Relaxed structures from a DFT study of interstitial H near the interface of amorphous La2O3 on amorphous SiO2

They can include metastable forms and reference structures, such as a clean host or a free molecule. Learned potentials proposed many of the starting structures, and made any amorphous part.

A periodic cell (HLa36O124Si35, charge -1), relaxed in HSE06:
196
Lattice="11 0 0 0 11 0 0 0 26.0342" pbc="T T T"
La 4.845 10.492 0.088
O 5.666 8.155 0.309
O 0.957 8.257 0.373
La 1.333 0.961 0.51
O 7.392 10.892 0.595
La 8.707 3.054 0.746
O 0.107 3.285 0.724
O 2.709 3.411 0.847
O 9.951 0.501 0.853
La 10.323 6.498 0.859
O 2.989 10.517 1.161
La 2.793 7.067 1.381
O 6.09 3.349 1.529
O 8.81 4.986 2.184
O 9.465 8.237 2.52
La 7.238 9.046 2.471
O 5.373 10.627 2.477
O 0.904 6.164 2.565
O 8.591 2.105 2.848
La 6.472 5.39 2.759
O 4.105 5.745 2.927
O 1.301 1.017 3.002
La 10.055 0.103 3.292
La 2.719 3.874 3.323
La 6.332 1.616 3.369
O 2.771 8.321 3.386
La 3.123 10.622 3.49
O 6.36 7.546 4.008
O 4.08 2.292 4.12
La 9.561 3.927 4.228
La 0.141 7.577 4.182
O 7.963 10.252 4.372
O 6.948 4.186 4.541
O 0.966 3.713 4.848
O 0.366 9.836 4.811
La 3.987 7.137 4.943
O 10.105 1.669 5.046
O 3.542 4.931 5.605
O 9.963 5.819 5.632
O 6.413 1.536 5.669
La 1.246 1.565 5.715
O 1.76 7.348 6.048
O 2.992 10.758 6.005
La 5.325 3.499 6.146
La 7.339 8.544 6.063
La 8.46 0.971 6.471
La 1.407 5.14 6.751
O 5.193 8.184 6.852
La 1.313 9.451 6.998
O 8.707 3.086 7.56
O 7.294 10.302 7.61
O 1.44 2.767 7.707
La 4.807 10.521 7.731
O 10.53 10.965 7.665
La 8.768 5.585 7.755
O 8.697 7.868 7.811
O 6.251 4.934 8.061
O 4.983 2.015 8.249
O 10.89 5.239 8.601
O 2.766 9.855 8.678
O 2.895 5.391 8.832
La 4.82 6.776 9.043
La 9.252 9.726 9.136
La 6.988 2.933 9.225
La 10.529 2.858 9.189
La 3.132 2.931 9.345
O 5.155 9.14 9.818
O 8.879 1.337 9.983
O 8.557 4.475 10.118
La 1.175 6.071 10.437
O 0.015 8.442 10.473
O 1.145 3.647 10.707
O 2.658 1.198 10.888
La 2.899 9.805 10.891
O 6.132 6.553 11.083
O 3.209 7.244 11.109
O 8.462 9.8 11.383
O 6.51 2.337 11.53
O 4.168 3.757 11.489
La 6.372 8.818 11.691
La 8.03 5.312 12.102
La 8.538 1.121 12.164
Si 5.381 3.117 12.374
O 4.865 10.49 12.479
La 2.011 2.564 12.553
O 10.671 6.215 12.63
La 10.262 8.701 12.607
La 4.263 6.053 12.765
O 0.061 1.409 12.993
O 1.536 9.616 13.026
O 6.013 4.392 13.129
O 1.973 5.04 13.128
O 8.876 3.33 13.182
O 8.187 7.568 13.309
O 4.611 2.044 13.371
Si 4.701 0.445 13.745
Si 0.606 5.582 13.797
O 5.704 7.63 13.864
O 9.484 10.667 13.922
O 3.242 0.196 14.417
Si 10.594 0.724 14.396
Si 2.017 10.117 14.471
O 10.822 4.402 14.606
Si 7.154 7.713 14.564
Si 9.495 3.444 14.661
O 5.967 0.297 14.758
O 0.988 6.77 14.882
O 9.939 1.984 15.241
O 0.813 10.966 15.185
O 2.54 8.825 15.314
O 7.357 9.139 15.319
O 3.552 6.278 15.407
O 8.339 4.091 15.609
O 7.51 6.581 15.67
Si 2.264 7.292 15.737
Si 6.644 10.429 15.959
O 5.738 4.768 16.133
Si 7.322 5.127 16.327
Si 4.247 5.246 16.538
O 3.268 3.957 16.613
O 7.736 0.338 16.739
O 5.458 9.961 16.95
O 2.074 7.258 17.329
O 1.091 2.655 17.607
Si 2.556 3.3 17.946
O 7.729 5.136 17.902
O 4.344 6.11 17.893
Si 8.296 1.097 18.054
O 9.912 1.23 18.102
O 7.645 2.572 18.201
O 3.515 2.056 18.385
Si 3.225 7.144 18.495
Si 5.195 9.603 18.506
Si 10.868 2.44 18.644
O 3.994 8.561 18.647
O 9.918 3.761 18.702
Si 8.311 3.926 18.813
O 2.4 4.436 19.006
O 6.601 9.017 19.111
O 4.827 10.964 19.293
O 7.834 0.308 19.372
Si 3.813 1.15 19.681
O 2.555 6.735 19.868
Si 7.621 9.871 20.038
O 0.441 2.119 20.137
O 2.456 0.466 20.242
O 9.086 9.222 20.268
O 7.928 4.134 20.363
H 0.714 4.714 20.49
Si 2.077 5.268 20.539
O 4.466 2.079 20.837
Si 1.166 0.996 21.062
O 3.429 4.551 21.195
O 0.074 10.83 21.226
O 0.342 8.231 21.258
Si 10.29 9.433 21.356
O 6.829 10.093 21.422
Si 4.382 3.431 21.73
Si 7.483 3.925 21.891
O 5.877 3.972 21.983
O 1.623 6.031 22.056
Si 1.396 7.564 22.316
O 2.857 8.34 22.263
O 1.736 1.542 22.492
O 8.025 2.502 22.488
O 8.052 5.125 22.804
O 9.533 9.474 22.778
Si 6.33 10.159 22.919
O 3.839 3.033 23.225
O 4.778 9.819 23.192
O 6.441 0.643 23.536
Si 3.857 8.508 23.484
Si 2.576 2.126 23.761
O 4.873 7.309 23.845
O 0.835 7.949 23.8
O 7.175 9.11 23.808
Si 7.566 1.773 23.866
Si 8.758 8.782 23.977
O 8.981 7.204 24.084
Si 8.263 5.753 24.272
O 8.793 1.001 24.624
O 1.544 3.084 24.594
O 3.337 1.251 24.895
O 6.949 2.818 24.898
O 3.051 8.804 24.883
O 0.947 10.456 24.855
O 6.833 6.046 25.014
Si 1.341 8.94 25.004
O 9.159 4.95 25.299
Si 5.489 6.914 25.313
O 9.195 9.418 25.392
La 4.844 3.571 25.702
O 1.364 5.523 25.92
Si 8.825 10.929 25.899
Si 1.39 3.944 26.023
O 4.515 5.838 26.017

A periodic cell (La36O124Si35), relaxed in r2SCAN:
195
Lattice="11 0 0 0 11 0 0 0 26.0342" pbc="T T T"
O 3.978 1.195 0.033
O 4.622 5.726 0.011
La 5.291 10.46 0.064
La 1.527 1.236 0.321
O 5.891 7.977 0.429
O 1.063 8.405 0.496
La 8.779 3.1 0.723
O 0.164 3.382 0.661
O 2.682 3.691 0.665
O 7.629 10.841 0.661
O 10.164 0.563 0.76
La 10.301 6.645 0.838
La 2.851 6.928 1.333
O 6.168 3.324 1.498
O 8.837 5.073 2.151
O 5.301 10.516 2.388
O 0.914 6.139 2.538
O 9.597 8.382 2.528
O 1.495 0.927 2.636
La 6.449 5.379 2.617
La 7.312 8.987 2.564
O 8.641 2.087 2.805
O 4.109 5.699 2.945
La 10.17 0.104 3.173
La 6.34 1.641 3.279
La 2.7 3.816 3.282
O 2.848 8.344 3.292
La 3.115 10.645 3.666
O 4.033 2.196 4.067
O 6.428 7.498 4.063
La 0.281 7.625 4.137
La 9.562 3.972 4.216
O 6.938 4.12 4.427
O 8.054 10.222 4.412
O 0.624 9.969 4.719
O 0.994 3.674 4.858
La 4.064 7.128 4.929
O 10.175 1.647 4.956
O 6.405 1.513 5.596
O 3.566 4.915 5.599
O 10.018 5.856 5.612
La 1.219 1.556 5.872
O 1.84 7.371 6.011
O 3.073 10.739 6.026
La 5.359 3.5 6.121
La 7.423 8.525 6.128
La 8.481 0.983 6.371
La 1.438 5.154 6.756
O 5.256 8.18 6.865
La 1.33 9.427 7.028
O 8.758 3.11 7.509
O 10.63 0.124 7.613
O 7.37 10.339 7.633
O 1.458 2.819 7.761
La 8.807 5.62 7.773
La 4.861 10.508 7.788
O 8.878 7.944 7.853
O 6.292 4.949 8.033
O 4.997 2.024 8.245
O 10.915 5.282 8.616
O 2.766 9.823 8.673
O 2.896 5.406 8.856
La 4.83 6.784 9.061
La 7.013 2.934 9.202
La 10.533 2.871 9.234
La 9.315 9.855 9.182
La 3.158 2.947 9.401
O 5.184 9.112 9.783
O 8.874 1.338 10.014
O 8.581 4.484 10.112
La 1.178 6.086 10.484
O 0.179 8.661 10.551
O 1.13 3.698 10.757
O 2.556 1.21 10.902
La 2.7 9.781 10.927
O 6.123 6.559 11.104
O 3.185 7.268 11.174
O 8.448 9.815 11.401
O 6.454 2.389 11.513
O 4.094 3.793 11.551
La 6.311 8.844 11.71
La 7.993 5.345 12.113
La 8.467 1.139 12.22
Si 5.335 3.147 12.4
O 4.719 10.489 12.447
La 1.955 2.577 12.611
O 10.647 6.276 12.662
La 10.231 8.751 12.686
La 4.198 6.075 12.868
O 10.975 1.419 13.007
O 1.494 9.625 13.149
O 8.787 3.359 13.219
O 5.97 4.413 13.171
O 1.903 5.049 13.249
O 4.576 2.043 13.378
O 8.131 7.59 13.351
Si 4.635 0.434 13.731
Si 0.528 5.636 13.878
O 5.634 7.676 13.897
O 9.421 10.687 14.001
Si 10.528 0.77 14.443
O 3.214 0.215 14.491
Si 7.088 7.713 14.603
Si 1.964 10.166 14.586
O 5.948 0.234 14.679
Si 9.381 3.487 14.712
O 10.666 4.501 14.678
O 0.903 6.828 14.971
O 0.768 0.071 15.248
O 9.871 2.035 15.265
O 7.302 9.104 15.415
O 3.469 6.378 15.496
O 2.413 8.903 15.509
O 8.189 4.044 15.678
O 7.399 6.537 15.674
Si 2.157 7.348 15.871
Si 6.541 10.411 15.959
O 5.562 4.765 16.135
Si 7.155 5.099 16.349
Si 4.139 5.349 16.636
O 7.588 0.345 16.76
O 3.054 4.171 16.841
O 5.304 9.997 16.919
O 1.994 7.23 17.473
O 0.875 2.909 17.626
O 7.476 5.12 17.945
O 9.752 1.333 17.98
O 4.335 6.207 17.985
Si 8.153 1.106 18.062
Si 2.319 3.476 18.128
O 7.418 2.538 18.258
O 3.274 2.216 18.508
Si 5.058 9.698 18.495
Si 10.645 2.54 18.608
Si 3.187 7.197 18.622
O 3.848 8.675 18.702
O 9.652 3.817 18.797
Si 8.037 3.914 18.869
O 6.466 9.088 19.085
O 4.697 0.089 19.241
O 2.07 4.503 19.32
O 7.852 0.274 19.409
Si 3.712 1.268 19.735
O 0.226 2.113 20.046
O 2.679 6.729 20.042
Si 7.557 9.826 20.025
O 8.982 9.074 20.258
O 2.391 0.614 20.407
O 7.585 4.088 20.412
O 4.532 2.179 20.802
Si 2.359 5.226 20.835
Si 0.938 1.032 21.006
O 10.929 10.784 20.986
O 3.94 4.816 21.214
O 0.36 8.255 21.296
Si 10.221 9.387 21.286
O 6.801 10.027 21.445
O 1.661 3.839 21.612
Si 4.461 3.431 21.824
Si 7.484 3.832 21.992
O 1.59 6.097 22.084
Si 1.42 7.649 22.372
O 2.925 8.332 22.387
O 1.191 1.557 22.532
O 8.189 2.436 22.48
O 5.928 3.7 22.454
O 9.53 9.503 22.742
O 8.143 5.071 22.78
Si 1.882 2.985 22.922
Si 6.37 10.161 22.954
O 3.549 2.949 23.126
O 4.83 9.819 23.313
O 6.487 0.662 23.544
Si 3.947 8.477 23.6
Si 7.707 1.714 23.856
O 4.993 7.297 23.93
O 0.873 8.041 23.871
O 7.241 9.191 23.923
O 9.006 7.207 24.01
Si 8.827 8.79 23.975
Si 8.366 5.721 24.238
O 1.381 3.365 24.421
O 8.909 0.86 24.548
O 7.145 2.747 24.93
O 1.264 10.534 24.892
O 6.944 5.936 25.008
O 3.166 8.731 25.032
Si 1.46 8.983 25.087
O 9.324 4.975 25.252
Si 5.617 6.796 25.375
O 9.387 9.365 25.387
La 4.868 3.344 25.603
O 1.259 5.75 25.791
Si 1.332 4.171 25.887
Si 9.035 10.896 25.885

A periodic cell (HLa72O248Si70, charge +1), relaxed in HSE06:
391
Lattice="11 11 0 -11 11 0 0 0 26.0342" pbc="T T T"
O -7.161 12.071 0.031
Si 1.268 3.939 0.141
La -5.805 10.38 0.119
La 4.906 10.388 0.118
Si 1.351 14.914 0.058
O 5.557 8.063 0.324
O 0.987 8.16 0.314
La -9.596 11.945 0.343
O -5.158 7.924 0.36
O 1.052 19.217 0.428
La 1.359 11.918 0.482
O 7.45 10.73 0.575
O -3.508 10.775 0.672
La -2.317 2.957 0.766
O -0.978 11.427 0.849
O 10.017 11.39 0.776
La -2.278 14.038 0.79
O 2.711 14.404 0.848
O 0.075 3.201 0.932
La -0.747 6.492 0.879
O 0.105 14.274 0.862
La -0.677 17.473 0.913
O 2.636 3.581 0.954
O 3.026 10.54 1.124
La 2.781 6.87 1.361
La 2.835 17.849 1.41
O 6.131 14.216 1.531
O -4.922 14.265 1.637
O -2.227 4.939 2.178
O -2.184 15.973 2.205
O -5.752 10.454 2.408
O 0.857 6.061 2.542
O -1.499 8.219 2.545
La 7.256 8.972 2.508
O 5.396 10.525 2.473
O -1.464 19.25 2.54
La -3.729 8.877 2.561
O -9.581 11.622 2.602
O 0.906 17.103 2.614
La -4.517 5.231 2.823
O -2.412 13.044 2.849
O 8.622 12.986 2.834
La -4.526 16.326 2.761
O 4.123 5.69 2.956
O 1.317 11.987 2.973
O 4.115 16.606 2.96
La 10.136 10.996 3.218
O 2.726 8.222 3.346
O -8.066 8.288 3.291
La -0.945 11.064 3.305
La 2.797 3.779 3.425
La -4.679 12.5 3.383
La 6.365 12.496 3.415
La 2.693 14.726 3.36
La 3.076 10.554 3.486
La -7.906 10.564 3.697
O 6.39 7.488 4.042
O -4.59 7.398 4.093
O -6.955 13.065 4.092
O 4.136 13.225 4.101
La -1.314 3.859 4.159
La 0.236 7.546 4.17
La 0.144 18.519 4.213
La -1.448 14.874 4.263
O -3.089 10.197 4.356
O 7.995 10.206 4.362
O -3.983 3.988 4.569
O -4.018 15.141 4.561
O 0.429 9.819 4.795
O 0.53 20.814 4.785
O 1.036 3.563 4.913
La -6.979 7.048 4.944
La 4.024 7.104 4.932
O 0.954 14.616 4.908
O -0.825 1.576 4.974
O -0.932 12.608 5.067
O 3.598 4.867 5.608
O -0.934 5.717 5.602
O 3.55 15.844 5.625
O -1.006 16.795 5.635
O 6.328 12.36 5.745
O -4.58 12.503 5.674
La 1.185 12.488 5.824
La 1.179 1.475 5.977
O 1.813 7.309 6.045
O -7.994 10.702 6.048
O 3.001 10.729 5.976
O 1.807 18.295 6.011
La -3.676 8.532 6.128
La 7.369 8.543 6.098
La 5.325 14.411 6.152
La -5.589 14.504 6.206
La 8.479 11.972 6.411
La -2.55 11.975 6.54
La 1.43 5.104 6.765
O 5.219 8.19 6.847
La 1.421 16.089 6.764
O -5.826 8.162 6.879
La 1.353 9.401 7.006
La 1.323 20.339 7.033
O -2.258 3.041 7.558
O 7.375 10.318 7.638
O -0.447 10.928 7.636
O 10.604 11.026 7.595
O -2.293 14.104 7.576
La -2.207 5.545 7.691
O -3.705 10.284 7.662
La 4.842 10.566 7.676
O 1.424 2.785 7.814
O -2.27 7.841 7.808
La -6.184 10.511 7.8
O 1.416 13.758 7.767
La -2.206 16.615 7.77
O -2.18 18.915 7.795
O -4.729 4.907 8.045
O -4.717 15.958 8.061
O -5.994 13.036 8.28
O 4.966 13.017 8.263
O -0.104 5.267 8.593
O -0.097 16.27 8.613
O -8.267 9.852 8.684
O 2.79 9.923 8.654
O 2.901 5.421 8.832
O 2.895 16.418 8.842
La 4.822 6.814 9.041
La -6.171 6.769 9.05
La 9.292 9.806 9.147
La -1.712 9.706 9.157
La 7.001 13.923 9.207
La -0.486 2.912 9.294
La -0.477 13.912 9.262
La -3.997 13.969 9.273
La -7.845 13.973 9.393
La 3.134 13.953 9.375
O 5.169 9.139 9.798
O -5.868 9.15 9.816
O 8.889 12.334 10.029
O -2.13 12.372 10.008
O -2.422 4.471 10.099
O -2.416 15.506 10.148
La 1.162 6.13 10.424
La 1.18 17.115 10.448
O 0.018 8.488 10.479
O 0.1 19.553 10.505
O 1.162 3.723 10.748
O 1.146 14.715 10.749
La -8.18 9.819 10.906
La 2.899 9.856 10.868
O -8.378 12.234 10.898
O 2.63 12.248 10.912
O -4.867 6.593 11.092
O 6.127 6.571 11.091
O 3.191 7.288 11.111
O 3.192 18.276 11.143
O -2.535 9.822 11.406
O 8.469 9.807 11.39
O 6.489 13.418 11.513
O -6.845 14.801 11.525
O 4.138 14.832 11.505
O -4.494 13.395 11.566
La 6.367 8.836 11.679
La -4.652 8.862 11.691
La -2.988 5.357 12.069
La -2.983 16.348 12.134
La 8.483 12.144 12.2
La -2.476 12.152 12.197
O -6.182 10.532 12.448
O 4.853 10.551 12.392
Si -5.628 14.167 12.412
Si 5.366 14.192 12.368
La 1.989 2.597 12.571
O -0.337 6.262 12.604
La -0.747 8.744 12.635
La 1.992 13.617 12.576
O -0.33 17.266 12.634
La -0.739 19.752 12.631
La 4.237 6.089 12.758
La 4.239 17.106 12.797
O -0.007 1.488 12.967
O 1.53 9.714 13.013
O 0 12.504 12.99
O -9.475 9.706 13.071
O 5.995 15.459 13.14
O -2.205 3.385 13.194
O 1.932 5.048 13.217
O -5.01 15.445 13.17
O 1.949 16.074 13.228
O -2.207 14.373 13.267
O -2.826 7.591 13.36
O -6.403 13.083 13.392
O 4.601 13.101 13.353
O -2.817 18.586 13.358
Si -6.285 11.478 13.725
Si 4.731 11.496 13.668
Si 0.547 5.627 13.808
Si 0.562 16.636 13.835
O -5.327 7.713 13.874
O 5.686 7.658 13.872
O -1.494 10.712 13.967
O 9.49 10.709 13.958
Si -0.428 0.814 14.391
Si 2.035 10.208 14.449
O 3.32 11.214 14.419
Si -0.406 11.808 14.408
Si -8.988 10.219 14.508
O -7.698 11.216 14.482
O -0.311 4.522 14.645
Si -3.881 7.748 14.591
Si 7.127 7.728 14.591
O -4.942 11.328 14.65
O 6.087 11.343 14.574
Si -1.598 3.513 14.674
Si -1.559 14.499 14.729
O -0.263 15.496 14.658
O 0.92 6.847 14.878
O 0.912 17.846 14.922
O -1.099 2.065 15.232
O -10.162 11.14 15.184
O 0.87 11.11 15.166
O 2.5 8.9 15.302
O -1.056 13.048 15.284
O 3.502 6.361 15.37
O -8.552 8.923 15.392
O 7.313 9.146 15.369
O -3.654 9.153 15.39
O 3.483 17.391 15.431
O -2.779 4.098 15.646
O -3.616 6.59 15.701
Si 2.207 7.372 15.694
O -2.697 15.113 15.734
O -3.552 17.597 15.718
Si 2.179 18.386 15.763
Si -4.304 10.522 15.914
Si 6.685 10.535 15.857
O -5.342 15.795 16.157
O 5.584 15.783 16.154
Si -3.811 5.132 16.339
Si -3.747 16.152 16.393
Si 4.25 5.459 16.557
O 7.799 11.412 16.628
Si 4.184 16.438 16.603
O -3.202 11.428 16.686
O -5.517 10.222 16.939
O 5.448 10.301 16.869
O 3.16 4.337 16.961
O 3.059 15.333 16.971
O 2.074 7.347 17.31
O 2.044 18.34 17.378
O 0.949 3.003 17.63
O 4.5 6.5 17.77
O 0.857 14.029 17.779
O -3.474 5.122 17.936
O 4.436 17.416 17.867
O -1.11 1.368 17.97
Si 8.292 12.128 17.98
Si -2.759 12.188 18.037
O -3.454 16.171 18.004
Si 2.365 3.577 18.142
O -1.158 12.402 18.16
O 7.539 13.543 18.21
O -3.504 13.614 18.203
Si 2.318 14.573 18.194
Si 3.339 7.494 18.325
O 3.863 8.991 18.437
Si 5.157 9.934 18.404
Si 3.296 18.44 18.42
O -7.119 8.919 18.519
Si -5.844 9.886 18.473
Si -0.272 2.589 18.613
O 3.292 13.348 18.578
O -7.698 13.353 18.6
Si -2.886 3.923 18.848
O -1.267 3.855 18.796
Si -0.32 13.622 18.823
O 6.463 9.173 19.029
Si -2.975 14.951 18.962
O -1.356 14.85 19.069
O -4.537 9.175 19.159
O 4.802 11.272 19.241
O -6.235 11.241 19.263
O 7.964 11.254 19.287
O -3.202 11.371 19.346
O 1.983 4.593 19.361
O 2.004 15.55 19.452
O 2.927 7.006 19.782
Si -7.31 12.316 19.773
Si 3.71 12.332 19.759
O 2.841 17.974 19.872
O 0.333 2.157 20.049
Si 7.597 9.859 19.97
Si -3.429 9.961 20.047
O 8.988 9.053 20.233
O 0.363 13.226 20.244
O -1.973 9.271 20.253
O -8.62 11.55 20.323
O 2.396 11.552 20.293
O -3.329 4.061 20.392
Si 2.553 5.614 20.47
O -3.582 15.041 20.467
Si 2.541 16.563 20.584
O -6.652 13.214 20.948
O 4.359 13.235 20.937
O -0.057 21.746 20.939
Si 0.956 0.986 20.97
O 3.848 4.882 21.084
Si 1.084 12.06 21.112
O 3.903 15.896 21.129
O 0.377 8.348 21.158
O -0.023 10.902 21.242
Si -0.763 9.48 21.331
O 0.349 19.186 21.266
Si -0.773 20.348 21.265
O 6.841 10.132 21.365
O -4.14 10.225 21.47
O 1.528 6.098 21.657
Si 4.43 14.562 21.849
O 1.527 16.937 21.801
Si -6.739 14.533 21.861
Si -3.493 3.815 21.97
Si -3.716 14.802 22.061
Si 1.391 7.646 22.202
O 2.921 8.199 22.212
O 5.928 14.824 22.336
Si 1.362 18.483 22.32
O 2.886 19.09 22.333
H 0.716 4.87 22.392
O 1.252 1.518 22.477
O 0.51 3.937 22.532
O 1.649 12.581 22.536
O -3.089 13.372 22.544
O 8.088 13.381 22.483
O -5.29 14.775 22.51
O -1.422 20.455 22.729
O -2.814 5.019 22.789
O -1.461 9.355 22.768
Si -4.69 10.114 22.944
Si 6.348 10.106 22.87
O -3.026 16.001 22.866
O 3.166 3.3 23.04
O -6.235 9.692 23.127
O 4.804 9.714 23.112
Si 1.56 2.939 23.194
O 3.548 14.341 23.19
Si -7.082 8.362 23.524
Si 3.905 8.412 23.462
O 6.424 11.573 23.528
O 0.866 7.858 23.708
O 7.212 9.05 23.729
O -4.646 11.541 23.712
O 4.884 7.196 23.841
O -3.822 9.059 23.805
Si 2.483 13.225 23.771
O 0.867 18.764 23.834
O -6.024 7.205 23.868
Si 7.603 12.65 23.859
O -1.979 18.125 23.883
Si -2.21 19.703 23.896
Si -2.245 8.694 23.983
Si -3.469 12.664 23.962
O -2.047 7.117 24.115
Si -2.683 5.62 24.281
Si -2.714 16.723 24.28
O 8.818 11.83 24.568
O -2.21 11.862 24.622
O 1.388 14.032 24.669
O 1.4 2.916 24.806
O 3.061 8.737 24.816
O -9.863 10.32 24.802
O 0.965 10.373 24.806
O 3.381 12.373 24.807
O -7.87 8.644 24.934
O 7.014 13.688 24.912
O -4.15 5.805 24.977
Si 1.364 8.861 24.962
O -4.021 13.703 25.026
Si 1.421 19.789 25.018
O -4.069 17.127 25.088
O -1.77 4.85 25.312
Si -5.435 6.737 25.334
Si 5.477 6.799 25.334
O 9.25 9.277 25.334
O -1.794 15.947 25.307
O -1.772 9.318 25.391
La 4.886 14.433 25.711
O 1.187 5.477 25.841
La -6.252 14.26 25.849
Si -2.099 10.832 25.919
Si 8.875 10.79 25.865
O 1.324 16.49 25.934
O 4.542 5.672 25.988
O 4.523 16.7 25.988
